cadmium-doped wurtzite ZnO (25% of cation sites) ((0001) film at +3% biaxial strain, one quasi-random Zn36Cd12O48 cell, lowest unconstrained path found for polarization reversal in 48 formula units) was studied in HSE06 on r²SCAN+rVV10 geometries, where its computed band gap (at the transition state) equals 2.08 eV.

Within r²SCAN ΔSCF on r²SCAN+rVV10 geometries, a surface Ti atom (bonded to 5 O, and to O of the adsorbate; 1.3 Å below the adsorbate-free surface's top heavy atom; one of 2 alike) beside reacted hexafluoroacetylacetone (enol) (split into C5HF6O2 (on Ti) and H (on O)) on bare r-TiO<sub>2</sub>(110) (rutile phase) (coverage 0.87 per nm²) (remark: its lab check passed, but had no case like this; other products may be lower; less sure for a transition metal in a compound) is found to have an initial-state part of the Ti 2p3/2 shift (relative to the substrate's own line) of 0.24 eV.

Within r²SCAN ΔSCF on r²SCAN+rVV10 geometries, a Pt atom (in C8H13Pt; bonded to 3 C, and to Ge of the surface) of reacted Pt(MeCp)Me3 (split into C8H13Pt (on Ge and Si) and CH3 (on Si)) on bare Si0.5Ge0.5(100), with buckled dimers (p(2×2)) (coverage 0.82 per nm²) (remark: not checked against measurements; one random arrangement of the alloy; other products may be lower; less sure, as electrons probably drifted into a level that the hole pulls down; less sure for a transition metal in a compound) is found to have a core-level Pt 4f7/2 binding-energy shift (relative to Pt bonded to 8 C in gaseous Pt(MeCp)Me3) of -1.10 eV and a final-state (screening) part of the Pt 4f7/2 shift (relative to Pt bonded to 8 C in gaseous Pt(MeCp)Me3) of -2.07 eV.

interstitial H near the interface of Si3N4 on the polar faces of GaN (2.5 Å into the GaN from interface 2, the N face, (000-1), of GaN against Si3N4, bonded to 1 N at charge +1, bonded to 2 Ga at charge -1) was studied in HSE (remark: one site in one model; this method missed its lab check), where its transition level above valence band of GaN (+1/-1) equals 3.08 eV, its transition level below conduction band of GaN (+1/-1) equals 0.13 eV, its transition level above valence band of amorphous Si3N4 (+1/-1) equals 2.82 eV and its transition level below conduction band of amorphous Si3N4 (+1/-1) equals 1.63 eV.

Mg at the Σ11 [1-10] symmetric tilt grain boundary with (332) boundary plane in fcc Al (substituting for Al, 0.89 solute atoms per nm²) was studied in r²SCAN, where its shortest Mg-Al distance equals 2.85 Å and its expansion normal to the boundary, relative to the clean one equals 0.02 Å.

A substitutional In atom adjacent to a Cr interstitial defect (In<sub>Si</sub>–Cr<sub>i</sub>) in silicon (Si) (charge +1, spin 2, about Cs symmetry, nucleus: In with 4 Si at 2.45 to 2.68 Å and 1 Cr at 2.61 Å, part of the defect, 2.61 Å from the atom with the most spin) was studied in HSE, where its net spin on the atom (in its Voronoi cell) equals -0.039 electrons, its net s spin on the atom (in its PAW sphere) equals -0.005 electrons, its net p spin on the atom (in its PAW sphere) equals -0.064 electrons and its net d spin on the atom (in its PAW sphere) equals 0.004 electrons.

the reaction 5/2 Al(C2H5)3(g) + 1/2 [RuF5]2(g) → Ru(s) + 5/2 Al(C2H5)2F(g) + 5/2 C2H4(g) + 5/2 HF(g) was studied in ωB97M-V with measured sublimation enthalpies (remark: this method missed its lab check), where its reaction enthalpy at 298 K equals -6.36 eV.

Ir(CH<sub>2</sub>CHCH<sub>2</sub>)(CO)* dissociation into Ir(CH<sub>2</sub>CHCH<sub>2</sub>)* and CO* on Ir(100) was studied in RPBE//rev-vdW-DF2, where its activation barrier from the adsorbed reactant equals 0.01 eV.